Calculated properties

Task: estimate the HSE06 ΔSCF on r2SCAN+rVV10 geometries result for a Si atom (bonded to 3 H and Si, and to O of the surface) of intact adsorbed Si2H6 on bare monoclinic ZrO2(-111) (coverage 0.75 per nm²) (remark: its lab check passed, but had no case like this; at best metastable, as a reacted form is lower).
Answer: EB(Si 2p3/2) (adsorbate-free surface E_vac = 0, calibrated to one experimental line) 105.69 eV

Q: What does r²SCAN give for an oxygen vacancy with N added, close to the interface between SiO2 and Si(001) (model 3) (at a depth of 0.4 Å in amorphous SiO2 from interface 1) (remark: one site in one model; the defect moves or rebonds away from this site; not checked against measurements)?
A: The E_bind of N (isolated-atom reference, positive = stable against loss of the atom), same charge +1 with and without the atom is 9.63 eV, the binding energy referenced to a single N atom in vacuum (p-type limit with EF at the Si VBM, positive for exothermic binding) is 6.95 eV and the binding energy relative to an isolated N atom with the Fermi level at Si midgap (positive = bound) is 6.57 eV.

Q: What does harmonic transition-state theory on optB88-vdW//rev-vdW-DF2 give for H abstraction from HCOOH* forming COOH* and H* on Ir(111) functionalized with 3.1 acac per nm² (1.61 nm² cell, acac: acetylacetonate) (remark: the same calculation in rev-vdW-DF2 missed its lab check on clean surfaces' barriers; the layer rearranges into a lower form than its reference; the layer has a lower arrangement that the search missed; counts from the reactant's rearranged layer; the top may be too high, as its layer is in a higher form than the reactant's; the search may have missed a lower arrangement of the layer)?
A: The 200 °C forward rate constant, log10(k/s⁻¹) is 2.9, the 300 °C forward rate constant, log10(k/s⁻¹) is 4.3 and the 400 °C forward rate constant, log10(k/s⁻¹) is 5.3.

Q: What does rev-vdW-DF2 give for the reaction Ru(CO)4* → Ru(CO)3* + CO* on Ru/Si-terminated CsCl-type RuSi(110) precovered with 4.1 CO per nm² (0.97 nm² surface supercell) (remark: this method missed its lab check on clean surfaces' barriers; the barrier may be too high, as the path starts above the reactants' lowest state; the saddle has no imaginary mode on a rigid slab; the clean surface's value is doubtful)?
A: The transition-state destabilization relative to the clean surface, both energies referenced to the gas (positive = less stable) is 0.20 eV.

Q: What does r²SCAN give for the 12 non-hydroxyl O atoms (those within 4 Å of the defect) at interstitial H (charge +1; as a hydroxyl; nearest metals Zn at 2.6 Å, Ga at 2.8 Å, In at 2.8 Å, In at 2.8 Å and Ga at 2.9 Å) in In-Ga-Zn oxide (amorphous, 2:1:3 metal atomic ratio) (remark: not checked against measurements; a learned potential made the glass; includes a lasting rearrangement of the glass; without the cell's charged background, about 0.2 eV higher per unit of positive charge)?
A: The initial-state contribution to the mean oxygen 1s binding-energy shift from the same atoms in the absence of the defect is -0.10 eV.

Task: estimate the PBEsol (partly with r2SCAN force constants) + T-matrix and Boltzmann transport result for a Mn_Si center in diamond cubic Si (q = +1, 2 unpaired spins, without phonon-carrier scattering) (remark: the same calculation in r2SCAN missed its lab check on dopants that give free carriers; leaves out scattering by the defect's spin or reorientation; rough, as it's largely extrapolated to long waves; from a small supercell, whose images affect the defect strongly; sensitive to a small gap between the defect's levels).
Answer: κ_lat(300 K) at a defect concentration of 1×10²¹ cm⁻³ 25.2 W/mK

Task: estimate the r2SCAN ΔSCF on r2SCAN+rVV10 geometries result for a surface O atom (bonded to H and 2 La, and to Al of the adsorbate; donating an H bond to O; 0.1 Å above the adsorbate-free surface's top heavy atom) beside the adsorbed product of the step O-H* + AlMe2(OiPr) → O-AlMe(OiPr)* + CH4 on hydroxylated hexagonal La2O3(0001), with 10.0 OH per nm² (coverage 0.83 per nm²) (remark: its lab check passed, but had no case like this; one of several forms of this termination; the surface is metastable, as it has a lower form; the substrate's O line converged slowly; the product may have lower forms; a little less sure, as it converged slowly).
Answer: O 1s CLS relative to the substrate component 3.11 eV and O 1s final-state shift vs. the substrate line 1.53 eV

Q: What does DD-RSH-CAM + a hydrogenic model with r2SCAN's band mass give for a Sc_Cd center in zinc-blende CdS (space group F-43m, no. 216) (remark: less sure for a partly filled d or f shell; this method missed its lab check)?
A: The transition level ε(1+/0) measured from the VBM is 2.65 eV and the donor ionization energy (1+/0) is 0.03 eV.

Task: estimate the RPBE//rev-vdW-DF2 result for the reaction Rh(CH2CHCHCH2)(Cp)* → Rh(CH2CHCHCH2)* + (Cp)* on Rh(111) precovered with 10.2 O per nm² (1.57 nm² surface supercell) (remark: an adsorbate's ring lies on the surface, and has nearly left its metal; the saddle has no imaginary mode on a rigid slab; the reactant is unbound in this method, so this means little; the top lies below the separated reactants or products).
Answer: ETS − EIS, with the adsorbed reactant as initial state -0.02 eV

Task: estimate the r²SCAN result for a Zn atom (bonded to 4 O; 3.44 Å from the defect) at an O vacancy with one H 3.9 Å away (charge -1; as H on metal; the missing O was bonded to 1 Ga and 3 Zn; the metals nearest to the vacant site are Zn at 1.5 Å, Zn at 1.6 Å, Zn at 1.8 Å, Zn at 2.0 Å and Zn at 3.3 Å) in gallium zinc oxide (amorphous, 1 Ga per 2 Zn) (remark: such values missed their lab check; a learned potential made the glass; metals trap two of the electrons, and in HSE06 such forms are almost never as stable as charge +1; the sign means little, as η is near 1).
Answer: QCC C_Q for Zn-67 9.7 MHz and η (EFG) 0.97

Task: estimate the RPBE//r2SCAN+rVV10 result for the reaction Fe* + 3 F* + 2 Hhfac(g) → Fe vacancy + FeF(hfac)2(g) + 2 HF(g) at a top Fe atom (originally bonded to 5 F) on five-coordinate site of FeF3(01-12) (surface unit cell of 1.33 nm²) (remark: r2SCAN+rVV10 missed its lab check on which materials etch).
Answer: overall reaction energy per atom removed 1.96 eV

Q: What does r²SCAN give for Mo at the coincidence interface of Rh(111) with bcc Ta(110) (one solute atom per 0.75 nm², matched at 6:5 surface cells, rotated by 19.5°, Ta strained by -0.4% and -2.4%) (remark: not checked against measurements; an idealized interface, with no sites tried inside the Ta; the host has moments that may be an artifact; the conductor would break within itself first)?
A: The energy change on moving the solute from a substitutional site in bulk rhodium to the tantalum fracture surface (negative if bound) is 2.24 eV.

Q: What does r²SCAN give for an O atom (bonded to 2 In, 1 Ga and 1 Zn; 3.97 Å from the defect) at interstitial H (charge +1; as a hydroxyl; nearest metals Ga at 2.3 Å, In at 2.5 Å, Zn at 2.5 Å, In at 2.8 Å and In at 3.4 Å) in InGaZnO4 with an amorphous structure (remark: such values missed their lab check; a learned potential made the glass; includes a lasting rearrangement of the glass)?
A: The ¹⁷O quadrupole coupling constant (C_Q) is 2.20 MHz and the η (EFG) is 0.80.

Q: What does rev-vdW-DF2 give for solid Fe(C17H29)(C13H19) (C17H29 has SMILES CC(C)(C)c1cc(C(C)(C)C)[c-](C(C)(C)C)c1, C13H19 has SMILES C=C(C)[CH-]C1=CCC2CC1C2(C)C) (molecular solid, space group P212121, 4 formula units in the primitive cell)?
A: The d_avg(Fe–C) is 2.096 Å, the min. intermol. H-H dist. is 2.08 Å, the shortest intermolecular d(C···H) is 2.71 Å and the min. intermol. C-C dist. is 3.46 Å.

Q: What does rev-vdW-DF2 give for the reaction Ni(CH2CHCH2)(Cp)* → Ni(Cp)* + CH2CHCH2* on Al/Ni-terminated NiAl(110) precovered with 22.4 Ni per nm² (0.94 nm² surface supercell) (remark: this method missed its lab check on clean surfaces' barriers; the surface itself rearranges; the layer rearranges into a higher form than its reference, and a lower one may exist; only an estimate, as no saddle converged)?
A: The ETS relative to the gas-phase reactant is -2.97 eV.

Task: estimate the r2SCAN+rVV10//rev-vdW-DF2 result for the reaction Sc(Me-amd)Cp2(g) + 1/2 Si2H6(g) → ScSi(s) + 5/2 CpH(g) + 3/2 HCN(g) + 11/4 H2(g) + 1/4 N2(g) (Me-amd: N,N'-dimethylacetamidinate) (remark: this method missed its lab check, putting depositions too far uphill).
Answer: electronic reaction energy ΔEr 6.47 eV, reaction free energy at 200 °C with each gas at 1 bar 2.32 eV, reaction free energy at 300 °C with each gas at 1 bar 1.59 eV and reaction free energy at 400 °C with each gas at 1 bar 0.86 eV